DFT results

4H-Ag [P63/mmc], +2% biaxial strain in the (0001) plane, other dimensions held
functional: r2SCAN
remark: doubtful
energy relative to the unstrained cell: 9.260 meV/atom